ωB97M-V/C-PCM//B3LYP-D4 predicts that the aqueous-phase F⁻ attack that cleaves the Si–N bond of the SiN_x model cluster Si(OH)₃-NHSi(NH₂)₃ (associative pathway, 3 additional explicit waters, etchant concentration 1 mol/L) (remark: this method missed its lab check; the change with temperature is unreliable; ωB97M-V's Si-N barriers are far below those from measured etch rates) has a log₁₀(k_TST/s⁻¹) per bond (80 °C, [etchant] = 1 M) of 0.8.
r²SCAN predicts that sodium interstitial at an a-type edge dislocation threading along [0001] in GaN (gallium nitride) [P6₃mc, no. 186] (Burgers vector 1/3⟨11-20⟩, line along [0001], glide plane (1-100), core structure: 8 ring, one defect per 10.4 Å of line) (remark: this method missed its lab check in Si; the clean core has a lower form, which was corrected for; the core shifts or is rebuilt, so it depends on the defects' spacing) has a dislocation binding energy of the defect with charge +1, positive if attractive of 3.81 eV.
r2SCAN+rVV10 predicts that a free-standing (101) slab of tetragonal (P42/nmc) Hf₀.₅Zr₀.₅O₂ with 3 cation layers (indices on the 3.6×3.6×5.2 Å cell, Hf/Zr in alternate planes, in-plane lattice optimized, area normalization to the as-cut cell, no passivation) (remark: this method missed its lab check) has a (d_1,2 − d_bulk)/d_bulk for cation planes numbered from the face with higher E_vac of 8.5 % and a (d_2,3 − d_bulk)/d_bulk for cation planes numbered from the face with higher E_vac of 8.7 %.
TASK predicts that an O vacancy decorated with 2 H atoms in the interfacial region of HfO₂ on Ge(001) (in amorphous HfO₂, 0.4 Å from interface 1, where the upper (001) face of Ge meets HfO₂) (remark: one site in one model; one charge is only metastable; includes a wider rearrangement of the stack; the same calculation in HSE06 missed its lab check) has an energy of the +1/0 charge transition level above the valence-band maximum of germanium of -0.02 eV.